Simulation summary

| compound | space group | system | functional | remark | result |
|---|---|---|---|---|---|
| ZnRuMn2N | P4/mmm | Co replacing Zn, 1 in 8 | PBEsol | - | lattice constant a 3.767 Å; c lattice constant 3.973 Å; ⟨dNN⟩ (dopant site, 12-fold coordination) 2.662 Å; ΔV/V (per-atom volumes) -0.327 % |
| SnTe2 | R-3m | - | SevenNet-0 (machine-learned potential) | doubtful: it includes the strain energy of another functional's geometry | formation energy from the elements -0.17 eV atom⁻¹ |
| PtCoFe | P-6m2 | - | AM05 | - | net magnetization 1.63 μB per atom |
| CoMo5Nb6(001) surface | Immm | 20.2 Å film | r2SCAN | - | calculated bandgap 0.00 eV |
| In2CdO4 | I41/amd | Ca replacing Cd, 1 in 4 | r2SCAN | - | substitution energy E_sub -3.90 eV |
| NbIr | Pmma | Ti substituting for Nb (site 2 of 2), 1 in 12 | HSE06 | doubtful: the cells may differ in a second way, such as a distortion that only some of them made, so their differences needn't come from the stated change | DOS within ~0.4 eV of EF 0.383 states/eV per atom |
| Hf2Co3Ge | - | (10-10) film, about 9 Å thick (on the ordered crystal's own axes), with Mn for the outermost Co | PBEsol | - | DOS within ~0.2 eV of EF 0.902 states/eV per atom; DOS spin polarization near EF -13.86 %; maximum local spin moment 3.282 Bohr magnetons |
| Co2PrSi2(100) surface | I4/mmm | 5.8 Å film | PBEsol | - | E_vac − EF 3.94 eV |
| Ba2CaPt7B2 | C2/m | - | LDA | - | DOS within ~0.4 eV of EF 0.245 states/eV per atom |
| Ni2Co3O8 | C2/m | - | r2SCAN+rVV10 | - | net magnetization 0.39 μB per atom |
| SrSnGe | P3m1 | In substituting for Sn, 1 in 9 | r2SCAN+rVV10 | doubtful | substitution energy E_sub -0.08 eV |
| Pd4Au3 | Immm | (010) surface, 5.9 Å film | HISS | doubtful: it includes the strain energy of another functional's geometry | surface energy 1.35 J m⁻² |
| CoRuCaSi2 | I-4m2 | neutral Ca vacancy, 25-atom cell | PBEsol | - | DOS within ~0.4 eV of EF 0.513 states/eV per atom |
| Zr3PdZn2 | P4/mmm | - | PBEsol | - | C33 153.9 GPa; C44 50.92 GPa; Poisson's ratio (Voigt–Reuss–Hill average) 0.382 |
| Ga4Ni2CoCa(11-20) surface | R-3m | 8.0 Å film | HSE12s | doubtful: it includes the strain energy of another functional's geometry | surface energy 1.23 J m⁻² |
| PtHf2Ge2(010) surface | C2/m | 4.0 Å film | r2SCAN | - | average nearest-neighbor distance 2.648 Å; vertical distance between the film's topmost and bottommost nuclei 2.838 Å; shortest interatomic contact 2.608 Å |
| YScIr | P-62m | (10-10) surface, 18.3 Å film | HLE17 | - | DOS within ~0.2 eV of EF 1.173 states/eV per atom |
| Mo2VTiN4(11-20) surface | P-6m2 | 5.6 Å film | PBEsol | - | surface energy 2.86 J m⁻² |
| IrTe5(010) surface | C2/m | 4.1 Å film | r2SCAN+SOC | - | E_vac − EF 4.41 eV |
| NiTi2 | Fd-3m | - | r2SCAN | - | DOS within ~0.4 eV of EF 1.218 states/eV per atom |
| Zn3Pt2Ge2 | P63/mmc | - | r2SCAN+SOC | - | DOS within ~0.4 eV of EF 0.270 states/eV per atom |
| Al2GaAs2Sb | P1 | neutral Ga-on-As antisite (site 2 of 4), 48-atom cell | DD-r2SCANH | - | maximum local spin moment 0.172 Bohr magnetons |
| AgFe2S3 | Cmce | N replacing S (4-fold site), 1 in 12 | PBEsol | - | DOS within ~0.4 eV of EF 0.678 states/eV per atom |
| Ru8OsAs6 | R-3 | - | HSE06 | - | calculated bandgap 0.00 eV |
| Mo4V(100) surface | C2/m | 12.6 Å film | r2SCAN+SOC | - | E_vac − EF 4.08 eV |
| Pd6Y2P3 | P31m | Ta replacing Y, 1 in 6 | r2SCAN | - | substitution energy E_sub 3.68 eV |
| NiCa2O4 | Fd-3m | - | MACE-MPA-0 (machine-learned potential) | - | volume per atom 13.7 Å³ per atom |
| HfY2MgO6 | P21/c | neutral Y vacancy, 40-atom cell | HSE06 | - | calculated widest gap in the density of states around EF 4.534 eV; calculated energy gap between occupied and unoccupied states 1.297 eV; net μ_spin per cell 3 Bohr magnetons; maximum local spin moment 0.787 Bohr magnetons |
| SrAgCu2Sb2 | P-3m1 | (10-10) surface, 15.2 Å film | PBEsol | - | surface energy 0.84 J m⁻² |
| TlHgRbCl6 | P312 | - | HISS | - | CBM effective mass 0.85 m0 |
| Cu3NiCo3(11-20) surface | R3m | 3.7 Å film | MACE-MPA-0 (machine-learned potential) | - | surface energy 2.06 J m⁻² |
| In2MgPo4(101) surface | I-42m | 5.7 Å film | HISS | - | E_vac − E_CBM 4.27 eV |